Computed values

We ran HSE on Gd3ScTa12O36 (Cm, no. 8) and found that its calculated band gap with spin-orbit coupling is 4.86 eV.

When the (100) surface of SrMnN2 (P21/c) is calculated with r²SCAN, the work function is 2.12 eV.

We ran r²SCAN on La3Pd7Ge4 (C2/m, no. 12) and found that its bulk modulus is 108 GPa.

We ran r²SCAN on the Ir3Si2 (122) surface (Pnma, no. 62) (remark: perhaps lowered by a distortion) and found that its surface energy is 1.80 J/m2.

We ran r²SCAN on the Ga4SnS4 (111) surface (Pa-3, no. 205) and found that its ionization energy is 6.04 eV.

When MnRhGe (Ima2, no. 46) is calculated with r²SCAN, the mean energy of a set of vacancies is 1.07 eV.

When the Pr3ScCo8Sb8 (001) surface (P4/mmm, no. 123) is calculated with r²SCAN, the adsorption energy of H by r2SCAN is 0.14 eV, the adsorption energy of S by r2SCAN is -1.44 eV and the adsorption energy of H less that of S by r2SCAN is 1.57 eV.

We ran DD-r2SCANH with spin-orbit coupling on Tl3SbO4 (P63, no. 173) and found that its calculated band gap is 3.52 eV.